Calculated properties

We ran a mean-field microkinetic model on rev-vdW-DF2 (worse than guessing on published processes) on thermal atomic layer deposition of ruthenium from Ru(acac)2(CO)2 and N2H4 on the Ru(10-11) surface (doses: 10 Pa for 2 s then 100 Pa for 10 s, with 5 s purges, acac: acetylacetonate) (remark: this model missed its lab check; the precursor already loosens a ligand as it lands; the model has no sink for the precursor's carbon, so any that stays limits growth; no growth of Ru, with solid C favoured; that may be false, as this functional puts deposition too far uphill) and found that its net growth per cycle of ruthenium at a deposition temperature of 100 °C is 0.00 atoms/nm² and its net growth per cycle of ruthenium at a deposition temperature of 200 °C is 0.00 atoms/nm².